HSE06 gives an O vacancy near the interface of HfO2/SiO2 on Si(001) (model 2) (0.6 Å into the amorphous SiO2 from interface 3, the second interface of SiO2 with HfO2, at a site bonded to 1 Hf + 1 Si) (remark: one site in one model) a net spin moment of the cell at charge +2 of 0.00 μB and a shortest distance between neighbouring atoms across the vacancy, Si-Hf, charge state +2 of 4.26 angstrom.
HSE06 ΔSCF on r2SCAN geometries gives an O atom (neighbours Ga at 1.81 Å (which has 4 O), Ga at 1.90 Å (3 O), Zn at 1.90 Å (4 O); 2.82 Å from the defect) at an O vacancy holding one H (charge -1; as H on metal; the missing O was bonded to 2 Ga and 1 Zn; nearest metals Ga at 1.6 Å, Zn at 1.8 Å, Ga at 3.1 Å, Zn at 3.4 Å and Ga at 3.5 Å) in amorphous Ga-Zn-O with Ga:Zn = 2:1 (remark: not checked against measurements; a learned potential made the glass; metals trap two of the electrons; without the cell's charged background, about 0.2 eV higher per unit of positive charge) an O 1s BE shift vs. mean O BE of the defect-free film of -0.68 eV.
r2SCAN+rVV10 predicts that wurtzite-structure Al0.75Sc0.25N with 6.25% cation-site occupancy by zirconium and 2.08% charge-compensating metal-site vacancies ((0001) film, in-plane biaxial strain +2%, a single quasi-random Al32Sc12Zr3N48 configuration, best (lowest) unconstrained path found for reversing P in 48 f.u.) has a saddle-point volume per cation site of 22.98 Å³, a c/a ratio at the saddle point of 1.423 and a theoretical VBM–CBM gap (at the transition state) of 2.6 eV.
RPBE predicts that iridium monosilicide [Pnma, orthorhombic] (structure type MnP, lattice parameters b < a < c, [001] tensile test under uniaxial stress conditions) (remark: the same calculation in r2SCAN missed its lab check) has a theoretical tensile strength, taken at the first true-stress peak of 23.3 GPa.
transition-state theory with Eckart tunneling on ωB97M-V//ωB97X-D3(BJ) predicts that the gas-phase protolysis Pt(CH3)2(cod) + CH3CH(CH3)OH → Pt(CH3CH(CH3)O)(CH3)(cod) + CH4 (cod: 1,5-cyclooctadiene) (remark: this method missed its lab check on rates) has a base-10 logarithm of the high-pressure-limit probability of reaction per collision at 100 °C of -23.4, a base-10 logarithm of the high-pressure-limit probability of reaction per collision at 200 °C of -20.1, a base-10 logarithm of the high-pressure-limit probability of reaction per collision at 300 °C of -17.9 and a base-10 logarithm of the high-pressure-limit probability of reaction per collision at 400 °C of -16.3.
RPBE on rescaled r2SCAN geometries predicts that a free-standing 0.7 nm thick (110) film of Nb [Im-3m] (3 atomic layers, with 6.4 H atoms/nm² adsorbed in an ordered layer on the top face) (remark: this method missed its lab check on elements' work functions) has an average work function of the top and bottom surfaces of 4.27 eV.
HSE06 predicts that C on the O site (CO) in alpha-gallium oxide [R-3c, rhombohedral] (atoms exchanged with reservoirs of the pure elements) (remark: not checked against measurements) has an E_form (EF at midgap) of 6.33 eV, a defect charge state q (EF at midgap) of 4 e, a defect formation energy of the +4 charge state for EF at the valence band edge of -2.95 eV, a defect formation energy of the +2 charge state for EF at the valence band edge of 2.27 eV, a defect formation energy of the -1 charge state for EF at the valence band edge of 11.09 eV and a defect formation energy of the -2 charge state for EF at the valence band edge of 14.95 eV.
transition-state theory with Eckart tunneling on ωB97M-V//ωB97X-D3(BJ) predicts that the gas-phase insertion MoBr4 + SiF2 → Mo(SiBrF2)Br3 (remark: this method missed its lab check on rates; in ωB97M-V at 300 °C it's limited by collisions, so only an upper bound; a lower saddle may exist; overstated, as the saddle lies below the reactants; may be far slower at low pressure) has a log₁₀ of the rate coefficient in cm³ molecule⁻¹ s⁻¹ at 100 °C in the high-pressure limit of -9.5, a log₁₀ of the rate coefficient in cm³ molecule⁻¹ s⁻¹ at 200 °C in the high-pressure limit of -9.5, a log₁₀ of the rate coefficient in cm³ molecule⁻¹ s⁻¹ at 300 °C in the high-pressure limit of -9.6 and a log₁₀ of the rate coefficient in cm³ molecule⁻¹ s⁻¹ at 400 °C in the high-pressure limit of -9.9.
PBEsol on HSE06 geometries gives a defect pair of a missing C atom and vanadium on the Si site in 4H-silicon carbide [P63mc, hexagonal] (4H polytype, charge -2, spin 1/2, on the hexagonal site of C and the quasi-cubic site of Si, about Cs symmetry, nucleus: Si with 3 C at 1.92 to 1.96 Å and 1 V at 2.58 Å, 2.58 Å from the atom with the most spin, mean of 2 alike) a net unpaired spin inside the atomic Voronoi polyhedron of -0.015 electrons.
r2SCAN+rVV10 on r2SCAN geometries predicts that cleavage through a sheet of Cd on Rh sites in the (111) plane of Rh [Fm-3m] (4.0 Cd per nm² or 1 per 4 primitive cells of the plane, neutral cell, cut between atomic planes 2.19 Å apart) (remark: the same calculation in r2SCAN missed its lab check; r2SCAN probably overstates the clean faces' magnetism) has a segregation energy per Cd atom from the bulk to the relaxed fracture surface (negative for an embrittler) of -1.22 eV and a relaxed (W_sep − W_sep,pure)/W_sep,pure of -14.6 %.
r2SCAN on HSE06 geometries gives the B–Al complex (BGa–AlGa) in α-gallium nitride (charge +1, spin 1/2, about Cs symmetry, nucleus: Ga with 4 N at 1.93 to 1.95 Å, 1.94 Å from the atom with the most spin, mean of 2 alike) (remark: the isotropic part lacks core polarization; in a test radical the isotropic part was over 25% off the all-electron value) a Fermi contact term for ⁶⁹Ga of -100 MHz and a dipolar hyperfine coupling T(⁶⁹Ga) (A∥ = A_iso + 2T) of 1.20 MHz.
rev-vdW-DF2//r2SCAN+rVV10 gives AsH3 adsorbed on a bare Si0.5Ge0.5(100) slab, p(2×2), dimers buckled (coverage 0.82 per nm², reacted: split into AsH2 (on Si) and H (on Si), 1 As-H bond opened) (remark: the same calculation in r2SCAN+rVV10 missed its lab check; one random arrangement of the alloy; other products may be lower) an adsorption energy with surface reaction, referenced to the gas-phase molecule (exothermic negative) of -1.66 eV.